DFT results

Calculations on a Ga atom (bonded to 4 O; 3.24 Å from the defect) at an O vacancy holding one H (charge -1; as H on metal; the missing O was bonded to 2 Ga and 1 Zn; nearest metals Zn at 1.6 Å, Ga at 1.8 Å, Ga at 1.9 Å, Zn at 3.2 Å and In at 3.3 Å) in amorphous form of InGaZnO4 with HSE06 on r2SCAN geometries (remark: such values missed their lab check; a learned potential made the glass; it may ionize in a larger cell; metals trap two of the electrons, and in HSE06 such forms are almost never as stable as charge +1) yield a ⁷¹Ga QCC (C_Q) of 20.7 MHz.